Compound	Space group	Case	Functional	Result
AuGeAs	P3m1	-	WC	lowest zone-centre optic mode frequency (negative when imaginary) 111.6 1/cm
L10 IrNb	-	-1.6% biaxial strain in the (110) plane	DFT-PBEsol	lowest zone-centre optic mode frequency (negative when imaginary) 150.7 1/cm
Cd2SnPbPAs3	P1	-	DFT (LDA)	lowest zone-centre optic mode frequency (negative when imaginary) 43.91 1/cm
Nb-Pt compound NbPt3	Pm-3m	-0.5% biaxial strain in the (001) plane	DFT (r2SCAN)	lowest zone-centre optic mode frequency (negative when imaginary) 99.44 1/cm
Cu2AgAsS4	I-42m	-	rev-vdW-DF2	lowest zone-centre optic mode frequency (negative when imaginary) 28.49 1/cm
solid hydrogen peroxide (HO)	P41212	+0.8% biaxial strain in the (110) plane	r2SCAN+D3(BJ)	lowest zone-centre optic mode frequency (negative when imaginary) 95.32 1/cm
ZrPt3Si2	P6/mmm	on the lattice of ZrCo3Si2	DFT-PBEsol	lowest zone-centre optic mode frequency (negative when imaginary) -82.72 1/cm
calcium zinc phosphide (Ca3Zn2P4)	C2/m	-	DFT (r2SCAN)	lowest zone-centre optic mode frequency (negative when imaginary) 105.1 1/cm
beryllium magnesium cadmium telluride (BeMgCd2Te4)	P-42m	+1.6% biaxial strain in the (001) plane	DFT (r2SCAN)	lowest zone-centre optic mode frequency (negative when imaginary) 40.06 1/cm; ε_∞ (isotropic average) 6.728; n_∞ (orientational average) 2.594
ordered ZnSn0.5Si0.5N2	I-4	-1% biaxial strain in the (001) plane	r2SCAN+D3(BJ)	lowest zone-centre optic mode frequency (negative when imaginary) 161.8 1/cm; ε_∞ (isotropic average) 5.637; n_∞ (orientational average) 2.374
rubidium sodium calcium fluoride (Rb2NaCaF6)	Fm-3m	at 3 GPa	hybrid DFT (HSE06)	lowest zone-centre optic mode frequency (negative when imaginary) -42.46 1/cm
ordered Cd0.25Zn0.75Se0.75Te0.25	Pmm2	-1.2% uniaxial strain along [010]	PET-OMat-S (machine-learned potential)	lowest zone-centre optic mode frequency (negative when imaginary) 44.72 1/cm